Simulation summary

Crystal & Space group & Method & Result \\
\hline
Pd$_7$In$_5$ & Immm & DFT-r2SCAN & magnetic moment 0.0 μB/atom \\
Sc3In3N2O2F20 & P1 & DFT-r2SCAN & bulk modulus 18 GPa \\